With HISS, we obtain for interstitial H in amorphous In-Al-O with an In/Al atomic ratio of 2/1 (avg. over sites) (remark: a learned potential made the glass; not checked against measurements) a charge transition level ε(+1/-1) below the CBM with the -1 state restricted to the hydride of -0.44 eV. Calculations on a Si vacancy near the interface of a HfO2/SiO2 stack on Si(110) (0.6 Å into the Si from interface 4, the lower (110) face of Si against SiO2, at a site bonded to 1 O + 3 Si, Fermi level at the VBM of Si, against Si) with HSE (remark: one site in one model; includes a wider rearrangement of the stack; not checked against measurements) yield a formation energy (q = -1) of 4.48 eV. With DFT-LDA, we obtain for BaO:Ca (rock salt, 4 Ca_Ba in 16 f.u.) (single quasirandom configuration, fully relaxed at zero pressure) (remark: not checked against measurements) a mixing enthalpy at 0 K relative to 0.75 rock-salt BaO + 0.25 rock-salt CaO of 139.6 meV per formula unit. With rev-vdW-DF2, we obtain for the decomposition of AlCl3* to AlCl2* + Cl* over Al/Sc-terminated Al3Sc(111) in the presence of coadsorbed N(CH3)2 (4.3 nm⁻²) (lateral cell area: 1.16 nm²) (remark: the saddle has no imaginary mode on a rigid slab; the surface itself rearranges) an Al-Cl bond length in the transition state (breaking bond) of 3.38 Å, a net Bader charge of the adsorbate at the transition state of -0.86 e and a ΔE_ZPE‡ for the forward reaction of 0.00 eV. With PBEsol on r²SCAN geometries, we obtain for an added Co atom in a-GeS2 (charge state +3, E_F at midgap, averaged over the lowest-energy site of each cell) (remark: not checked against measurements; a learned potential made the glass; the guest binds to a flaw of the glass in some cells; charge or spin leaves the guest in some cells; an electronic state is unsure; this method may prefer other sites) a solution energy with bulk cobalt as the reference state of 3.45 eV and an incorporation energy relative to an isolated Co atom of -2.37 eV. Calculations on the ligand transfer F* + SiFCl3 → Cl* + SiF2Cl2, which hands Cl to a top Zr atom (originally bonded to 6 F) on (100) surface of β-ZrF4 (A = 1.54 nm² per surface cell) with ωB97M-V//r²SCAN+rVV10 (remark: not checked against measurements) yield a pre-reaction adsorption energy, negative for a bound state of -0.74 eV, a reaction energy from the separated reactants to the adsorbed products, before desorption of -0.64 eV and a reaction energy from the separated reactants to the separated products, in the surface's lowest form found of -0.26 eV. Calculations on an O atom (bonded to 2 In and 2 Ga at 1.85 to 2.29 Å) in amorphous oxide of In and Ga in the atomic ratio 2:1 (undefected host, quenched structure no. 4) with HSE06 on r²SCAN geometries (remark: such values missed their lab check; a learned potential made the glass) yield a C_Q(¹⁷O) of -2.57 MHz. With r²SCAN on HSE06 geometries, we obtain for Ag on Al's site in wurtzite AlN [P63mc] (charge +1, spin 3/2, about C3v symmetry, nucleus: N with 4 Al at 1.87 to 1.90 Å, 4.8 Å from the atom with the most spin, mean of 6 alike) an e²Qq/h (¹⁴N) of -0.07 MHz and an atomic spin population (Voronoi partitioning) of 0.037 electrons. Calculations on an ordered monolayer of the alkyne C14H26 (R-C≡CH → RCC* + ½ H2, R = dodecyl) on clean Ta(110) (surface density 4.35 molecules per nm², 1 in each cell) with rev-vdW-DF2 (remark: this kind of calculation missed its lab check; such tilts were far too large) yield an off-normal tilt of the molecular chains of 36 °. With r²SCAN-D4/SMD//B3LYP-D4, we obtain for Si–H bond scission by HF(aq) in the SiH(SiH3)2–H cluster model of Si (etchant 1 mol dm⁻³, 1 additional explicit solvent water, direct route with no adduct) (remark: this method missed its lab check) a Gibbs energy of activation at 25 °C taken as the largest increase from the reactants or any preceding minimum of 132.8 kJ mol⁻¹ and a log10 of the Eyring rate constant per bond (s⁻¹) at 25 °C and 1 M etchant of -10.5. With HSE, we obtain for Zn on Ga's site next to a vacancy of N in wurtzite GaN [P63mc] (in its lowest form at each charge) (remark: not checked against measurements) a lowest principal value of the defect elastic dipole, q = +2, Fermi energy at the valence-band maximum (expansion positive) of 10.0 eV, an elastic dipole tensor, middle principal component, q = +2, E_F at VBM, positive if the defect expands the lattice of 14.9 eV and a most positive principal value of the elastic dipole tensor for charge state +2, Fermi level pinned at the VBM (positive for an expansive defect) of 16.6 eV. With ωB97M-V/SMD//B3LYP-D4 with no outer waters, we obtain for the aqueous conversion of [La(C4H3O6)(H2O)6] (tricapped trigonal prismatic, singlet, ligand bound by 1 alcohol O, 1 alcohol OH and 1 carboxyl O, protonated at coordinated alcohol O) to [La(C4H3O6)(H2O)4] (capped trigonal prismatic, singlet, ligand bound by 1 alcohol O, 1 alcohol OH and 1 carboxyl O, protonated at coordinated alcohol O) (balanced by liquid water; ligand, in any protonation state: L-tartrate) (remark: not checked against measurements) a standard Gibbs energy change at 25 °C of 2.7 kJ mol⁻¹. Calculations on the Al-Li pair (AlZn–LiZn) in indium gallium zinc oxide (InGaZnO4) [P2/m] (ordered cation arrangement, net magnetization 1 μB (q = +1), 0 μB (q = 0)) with HISS (remark: such values missed their lab check) yield a ħΩ (charge +1, +1/0 configuration coordinate) of 26 meV, a Franck–Condon shift d_FC in charge state 0, from the geometry of charge state +1 of 1.62 eV, a S_HR in charge state 0, from the geometry of charge state +1 of 47, a ħΩ (charge 0, +1/0 configuration coordinate) of 32 meV and a luminescence band width at 0 K for capture of an electron by the defect with charge +1 of 0.49 eV. Calculations on a freestanding (011)-oriented ZrO2 thin film 8 cation layers thick, cut from the ferroelectric orthorhombic Pca2_1 phase (spontaneous polarization along c, positive termination takes up 1 OH⁻ and negative termination 1 H⁺, both per 38 Å²) with one-shot HSE06 on r²SCAN+rVV10 orbitals and geometries (remark: not checked against measurements; the bare film is only metastable; sensitive to the arrangement of H) yield an ionisation potential shift relative to the clean slab (measured from the bulk valence band maximum, averaged over the two faces) of 0.50 eV. Calculations on an O atom (bonded to 3 Ga; 3.70 Å from the defect) at an O vacancy holding two H (charge +2; as one H on metal and a hydroxyl; the missing O was bonded to 2 Ga and 1 Zn; nearest metals Ga at 1.9 Å, Ga at 2.2 Å, Zn at 2.6 Å, Ga at 3.0 Å and Ga at 3.6 Å) in amorphous oxide with a metal composition of In:Ga:Zn = 1:4:1 with HSE06 on r²SCAN geometries (remark: such values missed their lab check; a learned potential made the glass) yield a C_Q(¹⁷O) of 5.57 MHz. Calculations on the first transition state in the aqueous cleavage of the Si-Si bond of SiHF2-SiH3 (a cluster model of silicon) by F⁻ with NH4⁺ (3 further explicit waters, etchant at 1 mol/L, its parts already together, associative path; at this point: Si-F forms and Si-O forms) with B3LYP-D4/C-PCM yield a Si–Si_LG distance (LG: leaving group) of 2.345 Å and an imaginary frequency (absolute value) of 119 cm^-1. With harmonic transition-state theory on rev-vdW-DF2, we obtain for RuO4* → RuO3* + O* on Ru(0001) precovered with 5.9 CH3/nm² (lateral cell area: 1.02 nm²) (remark: this method missed its lab check on clean surfaces' barriers; any barrier to entering the layer is left out; may be too fast, as any rise to the separated fragments isn't counted) a log10(s_r) at 300 °C, with s_r the reactive sticking coefficient without blocking by the layer of 0.0. With rev-vdW-DF2, we obtain for CH2CC adsorbed on Al/Cu-terminated η2-CuAl(001) (axes b < c < a) a net QTAIM charge on the adsorbate of -2.22 e, an adsorption-induced work function change at a coverage of one adsorbate per 1.23 nm² of 0.13 eV and a wavenumber of the stiffest harmonic adsorbate mode of 3039 cm^-1. With PBE0-D3(BJ)/SMD//B3LYP-D4, we obtain for the aqueous cleavage of the Si-O bond of SiF3-OSiF3 (a cluster model of SiO2) by H3PO4 (3 further explicit waters, etchant at 1 mol/L, an alternative to the lowest path found, associative path) (remark: this method missed its lab check) a Gibbs energy of activation at 25 °C taken as the largest increase from the reactants or any preceding minimum of 44.4 kJ mol⁻¹. Calculations on one impact of a neutral 50 eV Ar atom on single-silanol α-cristobalite SiO2(101) (4.9 nm⁻²) dosed with 2.5 nm⁻² HCl (incident along the normal, aimed at a point 0.1 Å from the highest Si atom, on a line that passes 1.16 Å from H 0.5 Å above the top and 0.81 Å from O 0.1 Å below the top, slab at 0 K, depths below the host's highest atom, negative above it) with r²SCAN molecular dynamics (remark: one trajectory, not a mean) yield an instantaneous slab kinetic energy (t = 22.9 fs) of 11.96 eV, an instantaneous slab kinetic energy (t = 28.7 fs) of 21.50 eV, an instantaneous slab kinetic energy (t = 75.3 fs) of 15.18 eV, an instantaneous slab kinetic energy (t = 126.3 fs) of 13.78 eV, an instantaneous slab kinetic energy (t = 180.5 fs) of 13.04 eV and an instantaneous slab kinetic energy (t = 254.9 fs) of 8.06 eV. With TASK on r²SCAN geometries, we obtain for crystalline BAs (F-43m) containing 3.12 Si_As impurities per hundred As sites (1.1×10²¹ cm⁻³) (non-SOC calculation, ordered array of neutral impurities, host at its undoped r2SCAN lattice constants) (remark: the same calculation in HSE06 missed its lab check) a free-hole optical mass m_opt of 0.316 m₀ and a bare plasma frequency ω_p of 2.23 eV. Calculations on a surface Ga atom (bonded to 3 O, and to F of the adsorbate; 0.3 Å below the adsorbate-free surface's top heavy atom; one of 2 alike) beside reacted SiF4 (split into F3Si (on Ga and O) and F (on Ga)) on pristine (010) facet of β-phase Ga2O3 (at a coverage of 0.73/nm²) with HSE06 ΔSCF on r²SCAN+rVV10 geometries (remark: its lab check passed, but had no case like this; the surface is metastable, as it has a lower form; its calibration, in a metal, may not carry over; other products may be lower) yield a BE(Ga 2p3/2) relative to E_vac of the surface prior to adsorption (single-line experimental calibration) of 1123.71 eV. Calculations on a substitutional Co dopant (CoC) in carbon (C) [Fd-3m] (net magnetization 1 μB (q = 0), 2 μB (q = -1)) with HSE yield an E(0/1-) - E_VBM of 3.26 eV and an E_CBM - E(0/1-) of 2.03 eV. Calculations on N substituting for Si at the C-core basal-plane 90° Shockley partial in carborundum (SiC) [P63mc] (4H polytype, Burgers vector 1/3⟨1-100⟩, line along ⟨11-20⟩, glide plane (0001), core structure: glide set, with the double-period reconstruction, one defect per 12.3 Å of line) with HSE06 on r²SCAN geometries (remark: not checked against measurements) yield a lowest-formation-energy charge state in the dislocation core, E_F at midgap of 0.00 e, a stable q (bulk site, E_F − E_V = E_g/2) of 1 e, a (+1/0) transition level above the bulk valence band maximum for the defect at the dislocation core of 1.45 eV, a (0/-1) transition level above the bulk valence band maximum for the defect at the dislocation core of 2.15 eV, an ε(+1/0) − E_VBM in the bulk of 1.83 eV and an ε(0/-1) − E_VBM in the bulk of 2.13 eV. With ωB97M-V//ωB97X-D3(BJ), we obtain for the gas-phase electron-impact dissociative ionization ZrCl3(NiPr2) + e⁻ → NiPr2⁺ (rearranged) + ZrCl3 + 2e⁻ (remark: not checked against measurements) a thermochemical reaction threshold ΔE(0 K) of 8.54 eV. Calculations on the In-vacancy pair (InGe–VGe) in germanium-I (net magnetization 1 μB (q = 0), 0 μB (q = -1)) with HISS + one-dimensional multiphonon theory with HSE06 coupling (remark: it has rearranged away from the named sites; the spin is unsure; from an extrapolated curve; other routes probably dominate; such values missed their lab check badly, and real capture can be far faster) yield a direct NMP hole capture cross section, 300 K, charge state -1 of 5.8e-19 cm². With r²SCAN, we obtain for an In atom (bonded to 6 O; 3.99 Å from the defect) at an O vacancy holding one H (charge -1; as H on metal; the missing O was bonded to 3 In and 1 Zn; nearest metals In at 2.2 Å, In at 2.2 Å, Zn at 2.3 Å, In at 2.3 Å and In at 3.1 Å) in amorphous oxide of In and Zn in the atomic ratio 1:2 (remark: such values missed their lab check, which had only other elements; a learned potential made the glass; it may ionize in a larger cell; metals trap two of the electrons, and in HSE06 such forms are almost never as stable as charge +1) a ¹¹⁵In NQCC (C_Q) of -172 MHz and an EFG asymmetry parameter η of 0.74. With r²SCAN, we obtain for the Ti-vacancy pair (TiIn–VIn) in bixbyite indium sesquioxide [Ia-3] (In sites with 6 O ligands, mean bond length 2.18 Å, and 6 O ligands, mean bond length 2.19 Å, net spin moment 1 μB when the charge is +1 and 0 μB when it is 0) (remark: one charge is never the lowest (negative U); a lower electronic state was found; such energies were too low in their lab check) an E_opt (vertical), electron photoionization to the conduction band from charge 0 of 1.64 eV. With optB88-vdW//rev-vdW-DF2, we obtain for the reaction Ir(EtCp)(chd)* → Ir(chd)* + (EtCp)* on Ir(211) precovered with 1.6 (EtCp) per nm² (1.82 nm² cell, chd: 1,3-cyclohexadiene) (remark: the same calculation in rev-vdW-DF2 missed its lab check on clean surfaces' barriers; the barrier may be far too high, as the path may not begin at the reactant's lowest pose) an E_TS − E(gas-phase reactant) of -2.05 eV. Calculations on an O atom (bonded to 2 In and 2 Ga at 1.90 to 2.29 Å) in amorphous oxide of In and Ga in the atomic ratio 1:2 (undefected host, quenched structure no. 3) with r²SCAN (remark: such values missed their lab check; a learned potential made the glass; the sign means little, as η is near 1) yield a C_Q(¹⁷O) of -2.78 MHz and an EFG asymmetry parameter η of 0.90. Calculations on the short-circuited TiN(111)/wz-Al0.86B0.14N(0001)/TiN(111) heterostructure with each electrode terminated by its Ti plane (t = 8 cation planes, chain-ordered alloy with zigzag chains of the less abundant cation, B1 TiN lattice-matched to the film by strain, single domain, numbering starting at the interface P points away from) with r²SCAN+rVV10 (remark: not checked against measurements; an interface reacted) yield a polar cation–anion offset (out of plane, cation plane no. 1) of 0.65 Å, a polar cation–anion offset (out of plane, cation plane no. 2) of 0.56 Å, a polar cation–anion offset (out of plane, cation plane no. 3) of 0.57 Å, a polar cation–anion offset (out of plane, cation plane no. 4) of 0.57 Å, a polar cation–anion offset (out of plane, cation plane no. 5) of 0.56 Å and a polar cation–anion offset (out of plane, cation plane no. 6) of 0.57 Å. With rev-vdW-DF2, we obtain for an ordered monolayer of the thiol C11H24OS (R-SH → RS* + H*, R = 11-hydroxyundecyl, H* on a surface anion) on pristine (110) surface of rutile SnO2 (remark: not checked against measurements; sensitive to the slab's thickness; a small difference, which magnifies errors) an energy change per molecule added on taking the packing density from 2.33 to 3.11 per nm² (negative if energy is released) of -2.6 eV and an energy change per molecule added on taking the packing density from 3.11 to 4.66 per nm² (negative if energy is released) of -1.0 eV.